Simulation summary

| formula | system | method | remark | electron affinity [eV] |
|---|---|---|---|---|
| Mo3SSe3Te2 | sheet | LDA | doubtful | 3.93 |
| GeS | sheet, +1.2% uniaxial strain in its plane, at right angles to a shortest lattice vector | PBEsol | - | 3.41 |
| CaCl2 | sheet, +1.2% biaxial strain in its plane | HSE06 | - | 1.78 |
| InSe | sheet, -0.75% biaxial strain in its plane | MS2 | - | 4.05 |
| Sn4S3Se | sheet, +1.5% biaxial strain in its plane | RPBE | doubtful | 3.11 |
| Sb2SSeI2 | isolated sheet, under an in-plane biaxial strain of -1.5% | HSE06@PBE | - | 4.08 |
| ordered GaSe0.75S0.25 | isolated sheet | HSE06@PBE | doubtful | 3.52 |
| PtSSe | sheet | LDA | - | 4.65 |
| InS | sheet, +1.5% uniaxial strain in its plane, at right angles to a shortest lattice vector | PBE | - | 4.73 |
| lead monoxide | isolated sheet, -1.5% in-plane uniaxial strain perpendicular to the shortest lattice vector | rSCAN | - | 1.92 |
| ZrSnS2Se2 | isolated sheet, under an in-plane biaxial strain of -1% | r2SCAN | - | 6.19 |
| Sb2S3 | sheet, +2.4% biaxial strain in its plane | revPBE+D3(BJ) | - | 4.52 |